r2SCAN+U gives CrSiF6 (P-1) a mean Cr spin moment together with the spin it induces in its surroundings of 4 Bohr magnetons.
r2SCAN meta-GGA predicts that Ti3Nb2Ga2 (R-3m) has a ρλ product along the least favorable axis of 17.2 ×10⁻¹⁶ Ω m².
r2SCAN meta-GGA gives Ba2CaPtO6 (Fm-3m) a net spin moment of 0.20 μ_B/atom.
r2SCAN+rVV10 predicts that LaB (Cmcm) has an unsigned quadrupole coupling constant (QCC) of B of 1.41 MHz and a highest NQR transition frequency for B of 0.703 MHz.
r2SCAN meta-GGA gives La2Ni9Al16 (Immm) a mean Bader charge on lanthanum atoms of 1.40 e, a mean Bader charge on nickel atoms of -2.83 e and a mean Bader charge on aluminum atoms of 1.42 e.
r2SCAN meta-GGA gives Ag6PdF12 (R-3) a net spin moment of 0.11 μ_B/atom.
r2SCAN shifted to the HSE06 gap with spin–orbit coupling gives Bi3GaS6 (Cmc21) a computed absorption onset relative to the band gap of 0.07 eV, a direct optical absorption onset E_onset at 10 μm⁻¹ of 1.96 eV, an absorption coefficient at 589 nm from direct transitions of 17 per μm and an ideal solar conversion efficiency of a 0.5 micron thick PV cell without phonon-assisted absorption of 27.9 %.
r2SCAN meta-GGA predicts that Pd6GaBi (P4/mmm) has a number of electrons in occupied 6s states per Bi atom of 1.7, a centroid of the occupied Bi 6s PDOS (EF = 0) of -11.18 eV, a number of electrons in occupied 6p states per Bi atom of 2.9 and a centroid of the occupied Bi 6p PDOS (EF = 0) of -4.60 eV.
r2SCAN+rVV10 gives InTiTe2 (P-3m1) a number of electrons in occupied 5s states per In atom of 1.8, a centroid of the occupied In 5s PDOS (EF = 0) of -4.10 eV, a number of electrons in occupied 5p states per In atom of 1.2, a number of electrons in occupied 3d states per Ti atom of 2.9, a centroid of the occupied Ti 3d PDOS (EF = 0) of -2.04 eV and a number of electrons in occupied 5s states per Te atom of 1.8.
r2SCAN meta-GGA predicts that orthorhombic CsH2AsO4 has a Pugh's ratio B/G of 2.53, a longitudinal speed of sound of 3.17 km s⁻¹, a transverse sound velocity of 1.62 km s⁻¹, a Debye velocity of 1.81 km s⁻¹, a characteristic Debye temperature Θ of 214 K and a lower limit of lattice thermal conductivity of 0.56 W/m·K.
r2SCAN meta-GGA predicts that NbCoRhIr (Pmmm) has a net spin moment of 0.00 μ_B/atom.
r2SCAN meta-GGA predicts that ZrNi2Al3 (P6/mmm) has an optical reflectivity R at 450 nm of 45 %, an optical reflectivity R at 550 nm of 49 %, an optical reflectivity R at 633 nm of 52 % and an optical reflectivity R at 650 nm of 52 %.
r2SCAN+rVV10 predicts that C12H16N6NiO2S2 (P-1) has a number of electrons in occupied 2p states per N atom of 3.5, an occupied N 2p band center relative to the valence band maximum of -4.35 eV, a number of electrons in occupied 1s states per H atom of 0.6, an occupied H 1s band center relative to the valence band maximum of -6.14 eV, a number of electrons in occupied 3p states per S atom of 4.3 and an occupied S 3p band center relative to the valence band maximum of -1.83 eV.
r2SCAN meta-GGA predicts that Mg2Mn12As7 (Pm) has a distance between the nearest manganese and arsenic atoms of 2.44 Å and a distance between the nearest magnesium and arsenic atoms of 2.91 Å.
r2SCAN meta-GGA predicts that Ba4Ag2Au (C2/m) has a mean Bader charge on barium atoms of 0.95 e, a mean Bader charge on silver atoms of -1.10 e and a mean Bader charge on gold atoms of -1.60 e.
r2SCAN+rVV10 predicts that C21H17ClFN3O2 (P1) has a number of electrons in occupied 2p states per N atom of 3.2, an occupied N 2p band center relative to the valence band maximum of -4.65 eV, a number of electrons in occupied 3p states per Cl atom of 5.1, an occupied Cl 3p band center relative to the valence band maximum of -3.04 eV, a number of electrons in occupied 2p states per F atom of 5.2 and an occupied F 2p band center relative to the valence band maximum of -5.89 eV.
r2SCAN+rVV10 predicts that Ba2PtIn (Cm) has a ħω_p of 2.76 eV, a root mean square (RMS) electron velocity on the Fermi surface of 3.71 ×10⁵ m/s, a resistivity–mean free path product (ρλ) of 27.4 ×10⁻¹⁶ Ω m², a smallest intraband plasma frequency of 2.34 eV, a largest intraband plasma frequency of 3.21 eV and a ρλ product along the best axis of 20.4 ×10⁻¹⁶ Ω m².
r2SCAN meta-GGA predicts that Zr2ON2 (P1) has a hole mass along an axis tilted 3° from [110] of 1.5 m_0, a hole mass along an axis tilted 2° from [011] of 1.9 m_0 and a hole mass along an axis tilted 3° from [101] of 7.1 m_0.
r2SCAN+rVV10 gives TlMgSbI6 (P312) an E_above_hull of 42 meV per atom, a crystal binding energy relative to isolated atoms of 2.44 eV atom⁻¹, a theoretical density of 4.97 g cm⁻³ and a formation energy E_f calculated with spin–orbit coupling (SOC) of -0.664 eV atom⁻¹.
r2SCAN meta-GGA gives BaYPd10 (Pmmm) a spectral width of the indefinite-permittivity range of 0.00 eV and an average interband dielectric loss factor ε″ over the 800–2500 nm band of 38.
r2SCAN meta-GGA predicts that SrCu2InS4 (I-42m) has an EFG Vzz (Sr) of -1.00 ×10²¹ V/m², an asymmetry parameter of the electric field gradient at Sr of 0.00, an unsigned quadrupole coupling constant (QCC) of Sr of 7.38 MHz, a highest NQR transition frequency for Sr of 1.23 MHz, an EFG Vzz (Cu) of 2.92 ×10²¹ V/m² and an asymmetry parameter of the electric field gradient at Cu of 0.00.
r2SCAN meta-GGA gives Sr5In2Ga (Pbam) a distance between the nearest strontium and gallium atoms of 3.19 Å and a distance between the nearest strontium and indium atoms of 3.47 Å.
r2SCAN+rVV10 gives CaPdBi2 (Cmcm) a σ_abs/V for a small spherical nanoparticle in water at λ = 400–700 nm of 18 μm²/μm³ and a σ_abs/V for a small spherical nanoparticle in water at λ = 700–1350 nm of 5.2 μm²/μm³.
r2SCAN+rVV10 gives Li3CuI4 (I-42m) an average electron effective mass of 0.33 m_0.
r2SCAN+U+rVV10 shifted to the HSE06 gap predicts that Ti3AtCl7 (Cm) has an index of refraction for b-polarized light (589 nm) of 1.45, a refractive index n in the crystallographic c direction at λ = 589 nm of 2.07 and a refractive index n at 589 nm for polarisation normal to (100) of 2.21.
r2SCAN shifted to the HSE06 gap predicts that KLiU2S5 (I4/mcm) has a long-wavelength limit of the optical refractive index n∞ of 2.59, a high-frequency dielectric constant of 6.70, an optical constant n at 589 nm of 2.78, a long-wavelength birefringence of 0.430, a birefringence value (Δn) at λ = 589 nm of 0.437 and a direct optical absorption onset E_onset at 1 μm⁻¹ of 1.96 eV.
r2SCAN meta-GGA gives ZrTi3Pd12 (P4/mmm) an unscreened Drude plasma energy of 2.31 eV, a smallest principal Drude plasma energy ħω_p of 1.95 eV, a lowest-energy plasmon of 9.22 eV, a total solar absorptance of an opaque surface of 39 %, a visible transmittance T_vis at a film thickness of 10 nm of 10 % and a spectral width of the indefinite-permittivity range of 0.00 eV.
r2SCAN+U gives CuRh2O4 (Fd-3m) a ħω_p of 1.78 eV, a root mean square (RMS) electron velocity on the Fermi surface of 1.38 ×10⁵ m/s, a resistivity–mean free path product (ρλ) of 22.7 ×10⁻¹⁶ Ω m² and a transport spin polarization of -100 %.
r2SCAN meta-GGA gives Sc2MgCo9 (R-3m) an average Bader volume per Sc atom of 10.6 Å^3, an average Bader volume per Mg atom of 6.0 Å^3 and an average Bader volume per Co atom of 14.7 Å^3.
r2SCAN+U gives Ba2TiVO6 (I4/mmm) a critical temperature for antiferromagnetic order of 23 K, a mean-field ordering temperature of 57 K, a Curie–Weiss temperature of -58 K, a bandwidth of the spin-wave dispersion of 30 meV and a fastest spin-wave speed of 18 km s⁻¹.
r2SCAN meta-GGA predicts that orthorhombic SrSnO3 (Pnma) has a Pugh's ratio B/G of 1.89, a longitudinal speed of sound of 6.58 km s⁻¹, a transverse sound velocity of 3.67 km s⁻¹, a Debye velocity of 4.08 km s⁻¹, a characteristic Debye temperature Θ of 514 K and a lower limit of lattice thermal conductivity of 1.4 W/m·K.
r2SCAN meta-GGA predicts that ZrFe4Al (F-43m) has a net spin moment of 1.25 μ_B/atom.